MgLaCu₂, slab model of the (10-10) surface, ~8 Å thick, outermost Cu replaced by Ag
functional: PBEsol
mean distance to the nearest neighbour: 2.764 Å
height between the outermost atoms: 6.650 Å
distance from a replaced site to the nearest atom of the rest of the film: 2.715 Å

MgCdS2 (Pmc21), (110) surface, 14.1 Å film
functional: HISS+SOC
calculated smallest direct gap: 3.696 eV

(11-20)-oriented Cd₂Zn₃S₂Te₃ surface (R3m, no. 160), 6.3 Å thick layer
functional: HSE06
mean distance to the nearest neighbour: 2.497 Å
distance between the film's outermost nuclei: 5.074 Å
shortest distance between two atoms: 2.269 Å

AgAl₅ (P4/mmm, no. 123)
functional: r²SCAN
lattice constant a: 2.860 Å
lattice constant c: 11.84 Å

spinel MgGa2O4 (Fd-3m)
functional: GW (G0W0 from r²SCAN)
calculated band gap: 5.72 eV

TiTaWRu (P4mm, no. 99), hafnium incorporated on the titanium sublattice, substituted fraction x = 1/8
functional: r²SCAN
lattice constant a: 3.158 Å
lattice constant c: 6.372 Å
mean distance from the doped site to its 8 nearest neighbours: 2.768 Å
change in volume per atom: 0.967 %

Ni₃Sb (Pm-3n, no. 223), neutral nickel monovacancy, 32-atom host supercell, Sb-rich regime
functional: r²SCAN
formation energy: 0.08 eV

(11-20)-oriented Sc₄GaC₂Bi surface (P-6m2, no. 187), 5.0 Å thick layer
functional: LDA
remark: doubtful: it includes the strain energy of another functional's geometry
surface energy: 1.67 J/m2